Crystal; Space group; Case; Functional; Remark; Surface energy [J/m²]
Al1 Sc2 Zn3; P6_3/mmc; (10-10) face, 4.5 Å thick layer; hybrid DFT (HSE06); doubtful: it includes the strain energy of another functional's geometry; 1.4
Al4 In1 P3 Sb2; R3m; (11-20) face, 4.1 Å thick layer; SOGGA; doubtful: it includes the strain energy of another functional's geometry; 0.6
Au1 La1 Pt1 Si2; P4/nmm; (100) face, 8.6 Å thick layer; AM05; doubtful: it includes the strain energy of another functional's geometry; 1.5
Cr1 Rh1; P4/mmm; (110) face, 11.1 Å thick layer; DFT (r2SCAN); doubtful: the reference from which the result counts may be unsound; 1.5
Ge1 Si3 V1 W1; P4mm; (110) face, 6.8 Å thick layer; DFT (LDA); doubtful: it includes the strain energy of another functional's geometry; 2.4
Sn2AsTe; R3m; (11-20) surface, 6.1 Å film; hybrid DFT (HSE06); doubtful: it includes the strain energy of another functional's geometry; 0.3
Ta3IrRh2; P4/mmm; (101) surface, 5.5 Å film; hybrid DFT (HSE06); doubtful: it includes the strain energy of another functional's geometry; 2.9
Ag1 Pd2 Zr1; P4/mmm; (110) face, 9.7 Å thick layer; SevenNet-0 (machine-learned potential); -; 1.0
Ba1 S3 Te1; Pnma; (001) face, 5.5 Å thick layer; hybrid DFT (HSE06); -; 0.2
N2 V3; R-3c; (0001) face, 7.1 Å thick layer; DFT-PBEsol; -; 3.0
Au5Ag6Zn; Immm; (001) surface, 12.0 Å film; r2SCAN+D4; doubtful: it includes the strain energy of another functional's geometry; 1.2
Ni3 Si4; C2/m; (010) face, 9.0 Å thick layer; DFT (LDA); doubtful: it includes the strain energy of another functional's geometry; 2.0
ScInS2; R-3m; (11-20) surface, 5.5 Å film; PET-OMAD-S (machine-learned potential); -; 0.8
Hf1 N2 Ti2; Immm; (100) face, 9.3 Å thick layer; MACE-MPA-0 (machine-learned potential); -; 2.5
Al7 Ti3; C2/m; (110) face, 3.7 Å thick layer; MACE-MPA-0 (machine-learned potential); -; 1.7
Eu1 Pd3; Pm-3m; (111) face, 7.1 Å thick layer; DFT-PBEsol; -; 1.3